First-principles data

[RPBE] unbroken Si-N bond near the Si2N2O-on-Si(001) interface, 2.2 Å into the amorphous Si2N2O from interface 1, total charge 0, reaction: Si-N + H2 → Si-H + H-N (remark: one path at one site in one model; the top is that of the reactants' approach, before the bond breaks; not checked against measurements): energy of the transition state relative to the neutral site alone and H2 in the gas = 1.95 eV
[HISS] near-interface O vacancy in Al2SiO5/GaN(0001), 2.4 Å into the amorphous Al2SiO5 from interface 1, the Ga face, (0001), of GaN against Al2SiO5, total charge 0, reaction: Si-Si + H2 → Si-H + H-Si (remark: one path at one site in one model; not checked against measurements): energy of the transition state relative to the neutral site alone and H2 in the gas = 1.94 eV, energy of the final state relative to the neutral site alone and H2 in the gas = -1.11 eV
[r2SCAN+rVV10] regular Si-O bond near the interface of SiO2 on relaxed Si0.25Ge0.75(001), 2.1 Å into the amorphous SiO2 from interface 1, total charge 0, reaction: among the atoms of Si-O + H2, a step that breaks Si-O and H-H and forms Si-H and O-H (remark: one path at one site in one model; a more direct path may be much lower; not checked against measurements): energy of the transition state relative to the neutral site alone and H2 in the gas = 2.96 eV
[r2SCAN] O vacancy in the vicinity of the a-SiO2/a-Y2O3 interface, 1.3 Å into the amorphous Y2O3 from interface 1, total charge 0, reaction: among the atoms of the O vacancy + H2, a step that breaks Y-O, Y-H, Y-O and Y-H and forms Y-H, Y-O, Y-H and Y-H (remark: one path at one site in one model; a more direct path may be much lower; an end point may not be fully relaxed; more than one step, with one saddle converged; not checked against measurements): energy of the transition state relative to the neutral site alone and H2 in the gas = -0.55 eV
[RPBE] unbroken Si-O bond near the Si4O5N2-on-Si(001) interface, 1.4 Å into the amorphous Si4O5N2 from interface 1, total charge 0, reaction: among the atoms of Si-O + H2, a step that breaks H-H and forms Si-H and O-H (remark: one path at one site in one model; a more direct path may be much lower; not checked against measurements): energy of the transition state relative to the neutral site alone and H2 in the gas = 2.97 eV
[HSE06] O vacancy in the vicinity of the a-HfO2/a-La2O3 interface, 0.5 Å into the amorphous HfO2 from interface 1, total charge 0, reaction: the O vacancy + H2 → 2 H on its cations (remark: one path at one site in one model; may include a change elsewhere in the stack; a lower spin state wasn't relaxed; not checked against measurements): energy of the transition state relative to the neutral site alone and H2 in the gas = 1.80 eV
[RPBE] regular Hf–O bond near the HfO2/GaAs(110) interface, 1.8 Å into the amorphous HfO2 from interface 1, the upper (110) face of GaAs against HfO2, total charge 0, reaction: Hf-O + H2 → Hf-H + H-O (remark: one path at one site in one model; not checked against measurements): energy of the transition state relative to the neutral site alone and H2 in the gas = 1.94 eV